DFT results

Formula	Space group	Theory	Result
K3Mg2F7	I4/mmm	r2SCAN	m* of holes parallel to the (001) plane 9.1 m₀; hole eff. mass (c direction) 8.9 m₀
potassium strontium manganese bromide (KSr2MnBr8)	P2/m	r²SCAN+U+rVV10	m*h (16° off [101]) 3.2 m₀; m*h (10° off [10−1]) 22 m₀
Sr4ScMoO8	P2/m	r²SCAN+U	hole effective mass along the b axis 28 m₀
Ga2AlN3	Imm2	r2SCAN	hole effective mass along a 0.59 m₀; hole eff. mass (c direction) 1.2 m₀; hole effective mass along the b axis 2.3 m₀
lanthanum silver tin selenide (LaAgSnSe3)	P2_1/m	r²SCAN+rVV10	hole effective mass along the b axis 0.30 m₀; m* of holes at 16° from the a-axis 0.37 m₀; mh at 16° to the (001) plane normal 3.1 m₀
O6P2Sr	P2_1/c	r2SCAN	hole eff. mass (c direction) 10 m₀; hole effective mass along the b axis 21 m₀
KYF4	P31	r2SCAN	hole eff. mass (c direction) 34 m₀
yttrium indium neptunium telluride (Y2In3NpTe6)	C2/m	r²SCAN+rVV10	mh at 5° to the (001) plane normal 0.17 m₀; hole effective mass along the b axis 0.26 m₀; m* of holes at 5° from the a-axis 0.30 m₀